Simulation summary

With HSE06, we obtain for Cd1 O6 Sn2 Zn1 (space group R32) (remark: doubtful: the cell and its end members may not have kept one structure) an excess enthalpy over a mechanical mixture of R-3c CdSnO3 and R-3c ZnSnO3 of 21.28 meV atom⁻¹.